| Formula | Space group | System | Method | Remark | Result |
|---|---|---|---|---|---|
| Ir₂Cu₃Al₃ | P3m1 | (0001) biaxial strain, ε = +0.5% | LDA | - | average DOS within approximately ±0.2 eV of the Fermi level 0.318 states/eV per atom |
| Ti3In | I4/mmm | - | MS-PBEl | - | average DOS within approximately ±0.2 eV of the Fermi level 0.837 states/eV per atom; ⟨v_F⟩ 2.617 10⁵ m/s |
| AuGaO₂ | P6₃/mmc | - | LDA | - | average DOS within approximately ±0.2 eV of the Fermi level 0.092 states/eV per atom |
| MoNiAg2Al6 | Amm2 | at 6 GPa | LDA | - | average DOS within approximately ±0.2 eV of the Fermi level 0.324 states/eV per atom |
| Pd₃Al₂Sn₃ | R3̄m | - | HSE06 | - | average DOS within approximately ±0.2 eV of the Fermi level 0.325 states/eV per atom |
| Y₄PtAl₃ | Pmm2 | (010) biaxial strain, ε = -3% | PBEsol | - | average DOS within approximately ±0.2 eV of the Fermi level 0.857 states/eV per atom; strain energy E_s 16.74 meV atom⁻¹; mean in-plane stress σ_∥ (positive = tensile) -3.963 GPa |
| LaTiAl₂O₆ | P4/mmm | lattice parameters set to LaYAl₂O₆ values | r2SCAN | - | average DOS within approximately ±0.2 eV of the Fermi level 0.137 states/eV per atom; spin polarisation in the vicinity of the Fermi level 100 %; maximum local spin moment 1.046 μB |
| γ-MoC | P6̄m2 | uniaxially strained by -1% along [11̄00] | LDA | - | average DOS within approximately ±0.2 eV of the Fermi level 0.207 states/eV per atom; ⟨v_F⟩ 5.792 10⁵ m/s; strain energy E_s 2.114 meV atom⁻¹; uniaxial stress (tension positive) -6.438 GPa |
| Pt₃AgCu₂Al₂ | Pmmm | - | r2SCAN+rVV10 | - | average DOS within approximately ±0.2 eV of the Fermi level 0.224 states/eV per atom |
| CuIr₇ | Fm3̄m | (001) biaxial strain, ε = -2% | optB88-vdW | doubtful: the average over energy may be far from the value at the Fermi level itself, and can even change the other way | average DOS within approximately ±0.2 eV of the Fermi level 1.276 states/eV per atom |
| In₄BSb₅ | R3̄m | - | PBEsol | - | average DOS within approximately ±0.2 eV of the Fermi level 0.544 states/eV per atom |
| Ti₂NbGe₂ | P4/mbm | - | r2SCAN | - | average DOS within approximately ±0.2 eV of the Fermi level 0.474 states/eV per atom |
| TaAl3 | Fm-3m | - | PBEsol+SOC | - | average DOS within approximately ±0.2 eV of the Fermi level 0.918 states/eV per atom; ⟨v_F⟩ 3.434 10⁵ m/s |
| MgScGa₆ | P4/mmm | - | LAK | - | average DOS within approximately ±0.2 eV of the Fermi level 0.420 states/eV per atom |
| Cd₃HgTe₄ | Pm3̄m | - | HSE06 | - | average DOS within approximately ±0.2 eV of the Fermi level 0.276 states/eV per atom |
| VMoN2 | Pmm2 | - | r2SCAN+rVV10 | - | average DOS within approximately ±0.2 eV of the Fermi level 0.479 states/eV per atom; ⟨v_F⟩ 3.915 10⁵ m/s |